DFT results

Diffusion of interstitial O in wurtzite gallium mononitride (P63mc) (path: the lowest for long-range travel within one plane, charge 0) was studied in r2SCAN meta-GGA (remark: a rival form or path lies close; not checked against measurements), where its migration volume (positive if pressure raises the barrier) equals -0.2 Å³, its slope of the migration barrier with tensile biaxial strain in the (001) plane equals -135 meV/%, its slope of the migration barrier with tensile strain under uniaxial stress along [100] (minimum over orientations) equals -59 meV/% and its slope of the migration barrier with tensile strain under uniaxial stress along [100] (maximum over orientations) equals -18 meV/%.

The F_{i}–F_{i} pair in monoclinic InGaZnO4 (indium gallium zinc oxide) (P2/m) (Ga and Zn ordered in rows, charge -1, spin 1/2, about Cs symmetry, nucleus: In with 6 O at 2.15 to 2.24 Å, 4.58 Å from the atom with the most spin, mean of 2 alike) was studied in r2SCAN on HSE06 geometries (remark: this charge is never the stable one; the isotropic part lacks core polarization), where its isotropic ¹¹⁵In hyperfine coupling a equals -15.5 MHz and its axial ¹¹⁵In hyperfine coupling b (A∥ = a + 2b) equals 1.95 MHz.

a vacancy of Sn beside a vacancy of S in free-standing monolayer 1T-SnS2 was studied in rev-vdW-DF2 (remark: depends on the cell's size; not checked against measurements), where its formation energy when neutral (from α-Sn and α-S) equals 3.84 eV, its formation energy when neutral (Sn-rich) equals 3.28 eV and its formation energy when neutral (S-rich) equals 2.73 eV.

the reaction Ru(C2H5)Cp(CO)2* → Ru(CH3CH)Cp(CO)2* + H* on Ru(0001) precovered with 1.9 (Cp) per nm² (slab area 1.59 × 10⁻¹⁴ cm² per cell) was studied in harmonic transition-state theory on rev-vdW-DF2 (remark: this method missed its lab check on clean surfaces' barriers; may be too fast, as any rise to the separated fragments isn't counted), where its log10 of the forward rate constant in s⁻¹ (200 °C) equals 9.1, its log10 of the forward rate constant in s⁻¹ (300 °C) equals 9.8, its log10 of the forward rate constant in s⁻¹ (400 °C) equals 10.4 and its log10 of the reaction probability per collision from the gas (300 °C, if the layer doesn't block it) equals 0.0.

F migration by the interstitial mechanism in rutile SnO2 (P42/mnm) (path: the lowest for long-range travel along one line, charge -1) was studied in r2SCAN meta-GGA (remark: not checked against measurements), where its migration barrier at a hydrostatic volume change of -1.5% equals 0.115 eV, its migration barrier at a hydrostatic volume change of +1.5% equals 0.091 eV, its migration barrier at -2% biaxial strain in the (001) plane equals 0.120 eV, its migration barrier at +2% biaxial strain in the (001) plane equals 0.091 eV, its migration barrier at -1% strain under uniaxial stress along [100] in the most favourable orientation equals 0.063 eV and its migration barrier at +1% strain under uniaxial stress along [100] in the most favourable orientation equals 0.060 eV.

a free pair of neutral tin and lutetium atoms (lowest electronic state found, relative to the separated-atom limit) was studied in scalar-relativistic CCSD(T) (remark: not checked against measurements), where its interaction energy (1.8 Å apart) equals 9.797 eV, its interaction energy (2 Å apart) equals 3.718 eV, its interaction energy (2.2 Å apart) equals 0.484 eV, its interaction energy (2.4 Å apart) equals -1.112 eV and its interaction energy (2.6 Å apart) equals -1.931 eV.

Within r2SCAN ΔSCF on r2SCAN+rVV10 geometries, a C atom (bonded to 3 H and Ga, and to Al of the surface) of intact adsorbed GaMe3 on pristine AlN(10-10) (adsorbed at a surface density of 1.08 × 10¹⁴ per cm²) (remark: its lab check passed, but had no case like this; partly dissociated, with a bond stretched by over 18%; at best metastable, as a reacted form is lower) is found to have a core-level C 1s binding energy (from the vacuum level of the adsorbate-free surface, calibrated to one measured line) of 288.61 eV.

Within ωB97M-V//ωB97X-D3(BJ), the gas-phase dissociation CoCp(C2H4)2⁻ → CoCp(C2H4)⁻ + C2H4 (remark: not checked against measurements; the double hybrid and the other functionals disagree; spin-contaminated) is found to have a dissociation energy at 0 K of 0.36 eV.

the reaction cyclo[CH2CHCHCHCHCH]* → C6H6* + H* on Ru/Si-terminated CsCl-type RuSi(110) was studied in harmonic transition-state theory on RPBE//rev-vdW-DF2, where its log10 of the forward rate constant in s⁻¹ (200 °C) equals 8.0, its log10 of the forward rate constant in s⁻¹ (300 °C) equals 9.1, its log10 of the forward rate constant in s⁻¹ (400 °C) equals 9.9 and its log10 of the backward rate constant in s⁻¹ (300 °C, per site at unit coverages) equals 6.3.

Within PBE0-D3(BJ) on r2SCAN+rVV10 geometries, the reaction Si-C + H2 → Si-H + H-C of one molecule with one Si-C bond in OSG network (SiCOH) of composition Si32C16O48H32 whose bridging units are 25% CH2 (average of 3 typical bonds) (remark: the same calculation in r2SCAN+rVV10 missed its lab check on reaction energies; the glass is a bond-switching model) is found to have a reaction energy (from the free gas and the empty glass, negative if favourable) of 0.48 eV.

Within r2SCAN+rVV10 on r2SCAN geometries, cleavage fracture on a (111) plane decorated with Mg_Si substitutional defects in cubic Si (elemental silicon) (Fd-3m) (1.95 Mg atoms/nm² (1 per 4 primitive surface cells), charge-neutral supercell, cleaved between atomic layers 2.36 Å apart) (remark: not checked against measurements) is found to have a change in the rigid work of separation per Mg atom (from the pure crystal's) of -1.46 eV, a peak traction (in rigid separation, estimated at r2SCAN's peak opening) of 19.7 GPa and a relative change in the peak traction (from the pure crystal's, estimated at r2SCAN's peak opening) of -13.2 %.

the MoS2/Al2Se3 heterobilayer with polar α-In2Se3-type Al2Se3 (√3×√3 polar layer rotated 30° and strained to the 2×2 MoS2 lattice, with its polarization and tetrahedrally coordinated side toward the overlayer) was studied in rev-vdW-DF2 (remark: not checked against measurements), where its valence band maximum relative to the vacuum above equals -4.687 eV and its conduction band minimum relative to the vacuum above equals -4.409 eV.

A C atom (in C4F3; bonded to F and C, and to Si of the surface) of reacted hexafluorobutadiene (split into C4F3 (on Si and Ti) and 3 × F (on Ti)) on bare C54-TiSi2(001) (coverage 0.64 per nm²) was studied in r2SCAN ΔSCF on r2SCAN+rVV10 geometries (remark: not checked against measurements; the thin slab distorts; the surface is metastable, as it has a lower form; other products may be lower), where its core-level C 1s binding-energy shift (relative to C bonded to 2 F and C in gaseous C4F6, after adding the adsorbate-free surface's work function) equals -7.23 eV, its initial-state part of the C 1s shift (relative to C bonded to 2 F and C in gaseous C4F6, after adding the adsorbate-free surface's work function) equals -3.64 eV and its final-state (screening) part of the C 1s shift (relative to C bonded to 2 F and C in gaseous C4F6, after adding the adsorbate-free surface's work function) equals -3.59 eV.

H out-diffusion at the Ir(111) surface (1.7 × 10¹⁴ H atoms/cm², migration from the most favorable site 2.15–4.3 Å deep to the most favorable one no deeper than 2.15 Å) was studied in RPBE on rescaled rev-vdW-DF2 geometries, where its overall barrier (without zero-point energy) equals 0.44 eV.

Within ωB97M-V//ωB97X-D3(BJ), dissociative electron attachment to gas-phase RuS yielding S⁻ and Ru (remark: not checked against measurements; an atom's spin-orbit lowering may be too small) is found to have a thermochemical threshold energy at 0 K of 1.80 eV.

The reaction Si-H + HBr → Si-Br + H2 of one molecule with one Si-H bond in amorphous silicon nitride with 20 at.% incorporated H (SiN:H, simulated as Si44N62H26) (for a single site chosen for its low-energy transition state, bond length 1.47 Å, the Si under attack bound to 1 H and 3 N and the departing H to 1 Si) was studied in PBE0-D3(BJ) on r2SCAN+rVV10 geometries (remark: the same calculation in r2SCAN+rVV10 missed its lab check on reaction energies; the glass is a bond-switching model; the molecule splits at another bond first), where its reaction energy (from the free gas and the empty glass, with the by-product removed to the gas, negative if favourable) equals -0.08 eV.